r²SCAN on HSE06 geometries gives the Si_i defect in zincblende SiGe (space group F-43m) (an ordered alloy, charge -1, spin 1/2, about C1 symmetry, nucleus: Si with 3 Ge at 2.34 to 2.56 Å and 1 Si at 2.46 Å, part of the defect, 2.55 Å from the atom with the most spin) (remark: the state is in doubt; probably depends on the cell's size; the isotropic part lacks core polarization) a Fermi-contact hyperfine coupling a for silicon-29 of -33.1 MHz and an A_dip(²⁹Si) (A∥ = A_iso + 2A_dip) of -19.1 MHz.

r²SCAN on HSE06 geometries predicts that the (Al_Si–S_Si) defect complex in silicon-I (charge 0, spin 1/2, about Cs symmetry, nucleus: Si with 4 Si at 2.35 to 2.36 Å, 5.78 Å from the atom with the most spin) (remark: the isotropic part lacks core polarization) has a Fermi-contact hyperfine coupling a for silicon-29 of -27.6 MHz and an A_dip(²⁹Si) (A∥ = A_iso + 2A_dip) of -1.35 MHz.

PBEsol on HSE06 geometries gives P on Si's site next to interstitial H in α-quartz SiO2 (space group P3221) (charge -1, spin 1/2, about C1 symmetry, nucleus: Si with 4 O at 1.59 to 1.63 Å, 2.97 Å from the atom with the most spin) (remark: this charge is never the stable one; the isotropic part lacks core polarization) a Fermi-contact hyperfine coupling a for silicon-29 of -17.1 MHz and an A_dip(²⁹Si) (A∥ = A_iso + 2A_dip) of -1.71 MHz.

PBEsol on HSE06 geometries gives the Zn_Si defect in 4H-silicon carbide (space group P63mc) (4H polytype, charge +1, spin 3/2, on the hexagonal site of Si, about C3v symmetry, nucleus: Si with 4 C at 1.87 to 1.88 Å, 1.87 Å from the atom with the most spin, mean of 3 alike) (remark: the isotropic part lacks core polarization) a Fermi-contact hyperfine coupling a for silicon-29 of 4.01 MHz and an A_dip(²⁹Si) (A∥ = A_iso + 2A_dip) of -0.38 MHz.